Simulation summary

[r2SCAN+rVV10] Ta4SiTe4 (space group Pbam): total magnetic moment per atom = 0.00 μ_B/atom
[r²SCAN] Pt3Ru(SO4)4 (space group P-1) (remark: the magnetic order is undecided): total magnetic moment per atom = 0.08 μ_B/atom
[r²SCAN] LiNiMnO4 (space group Imma): total magnetic moment per atom = 0.14 μ_B/atom
[r2SCAN+U+rVV10] CuFeO3 (space group R-3): total magnetic moment per atom = 0.60 μ_B/atom
[r2SCAN+rVV10] Tm5Te8 (space group C2/m) (remark: 4f moments left out): total magnetic moment per atom = 0.00 μ_B/atom
[r2SCAN+rVV10] NaLuS2 (space group R-3m): total magnetic moment per atom = 0.00 μ_B/atom
[r²SCAN] Sr2TmBiO6 (space group P21/c) (remark: 4f moments left out): total magnetic moment per atom = 0.00 μ_B/atom
[r2SCAN+rVV10] Sc5Sb4S (space group I4/mmm): total magnetic moment per atom = 0.00 μ_B/atom
[r2SCAN+rVV10] In2O3 (space group Pbcn): total magnetic moment per atom = 0.00 μ_B/atom
[r²SCAN] WIr2Zn (space group P4/mmm): total magnetic moment per atom = 0.00 μ_B/atom
[r²SCAN] CaRh3B2 (space group P6/mmm): total magnetic moment per atom = 0.00 μ_B/atom
[PBEsol] Pr2Ni3Ge5 (space group Ibam) (remark: 4f moments left out): total magnetic moment per atom = 0.00 μ_B/atom
[r²SCAN] HfPd5Si (space group P4/mmm): total magnetic moment per atom = 0.00 μ_B/atom
[r²SCAN] BiGaTeO6 (space group P321): total magnetic moment per atom = 0.00 μ_B/atom
[r²SCAN] Ca3Ir2Ga2 (space group Pbcm): total magnetic moment per atom = 0.00 μ_B/atom
[r2SCAN+rVV10] Cs2CO3 (space group P21/c): total magnetic moment per atom = 0.00 μ_B/atom
[r²SCAN] VRu4Si3 (space group Im-3m) (remark: the magnetic order is undecided): total magnetic moment per atom = 0.12 μ_B/atom
[r2SCAN+rVV10] TaRuSi (space group Ima2): total magnetic moment per atom = 0.00 μ_B/atom
[r²SCAN] Sc2ZrTi2N6 (space group Cmcm): total magnetic moment per atom = 0.00 μ_B/atom
[r2SCAN+rVV10] Sr4PI5 (space group C2/m): total magnetic moment per atom = 0.00 μ_B/atom
[r²SCAN] VSi (space group Cmcm): total magnetic moment per atom = 0.00 μ_B/atom
[r2SCAN+U] BaMo6O10 (space group Pnma) (remark: the magnetic order is undecided): total magnetic moment per atom = 0.12 μ_B/atom
[r2SCAN+rVV10] BaIn2Se4 (space group P4/nbm): total magnetic moment per atom = 0.00 μ_B/atom
[r2SCAN+U] NaSr7Cu8O16 (space group I4/mmm): total magnetic moment per atom = 0.00 μ_B/atom
[r2SCAN+rVV10] LaPdBi2 (space group P4/nmm): total magnetic moment per atom = 0.00 μ_B/atom
[r²SCAN] BaNdEuNbO6 (space group P-1) (remark: 4f moments left out; the magnetic order is undecided): total magnetic moment per atom = 0.00 μ_B/atom
[r²SCAN] Ti2CF2 (space group P-3m1): total magnetic moment per atom = 0.00 μ_B/atom
[r2SCAN+rVV10] SrAu5 (space group P6/mmm): total magnetic moment per atom = 0.00 μ_B/atom
[r²SCAN] CaWN3 (space group C2/m): total magnetic moment per atom = 0.00 μ_B/atom
[r2SCANh] IrAsSe (space group P213): total magnetic moment per atom = 0.00 μ_B/atom
[r²SCAN] Cu9In11Se20 (space group I-4): total magnetic moment per atom = 0.00 μ_B/atom
[r²SCAN] Y16Bi15CuO48 (space group P1) (remark: the magnetic order is undecided): total magnetic moment per atom = 0.03 μ_B/atom